Crystal, Symmetry, System, Method, Result, expt.
tetragonal Ag12Ga3Sn, No. 123, -, GGA-PBEsol, bulk modulus 105 GPa, -
Mn2IrRu2PtAl2, P-4m2, on the lattice of Mn2IrCo2PtAl2, HSE, density of states within about 0.2 eV of the Fermi level 0.503 states/eV per atom; spin polarisation near the Fermi level 68.69 %; largest spin moment on one atom 3.986 μB, -
tetragonal ZrTi2N3, No. 139, uniaxial strain ε = -2.25% along [110], MVS, density of states within about 0.2 eV of the Fermi level 0.370 states/eV per atom, -
rhombohedral Y2AsTe, No. 166, -, TM, formation energy -1.6 eV/atom, -
monoclinic InSe, No. 12, uniaxial strain ε = -1% along [100], HSE06+D3, lattice constant a 11.41 Å; lattice constant b 4.072 Å; lattice constant c 5.199 Å; density 5.645 g/cm³; mean distance to the nearest neighbour 2.659 Å; shortest distance from Se to its first shell of neighbours 2.659 Å, "unstrained InSe (phase not stated): density = 5560 kg/m³, or 5.56 g/cm³"
triclinic AuCu4Ni2, No. 2, -, LDA (VWN), density of states within about 0.2 eV of the Fermi level 0.525 states/eV per atom, -
tetragonal CrPd3, No. 139, -1.6% biaxial strain parallel to (001), GGA-PBEsol, strain normal to the (001) plane 1.900 %, -
Mg2Hg3S5, I-4m2, -, PET-MAD-S 1.6 (machine-learned potential), formation energy -0.8 eV/atom, -